DFT results

formula	space group	case	theory	remark	pressure coefficient of ε(+1/0) − E_V [meV/GPa]	pressure coefficient of E_C − ε(+1/0) [meV/GPa]
α-quartz SiO2	P3221	boron–potassium complex (B_Si–K_i), lowest formation energy configuration for each q	DD-r2SCAN	depends on the cell's size; not checked against measurements	-71	200
rhombohedral LaAlO3	R-3c	nitrogen–vacancy complex (N_O–V_O), lowest formation energy configuration for each q	DD-r2SCAN	rough, as the host's stress is far from linear; its two charges lie on unlike sites or axes; not checked against measurements	-1	-8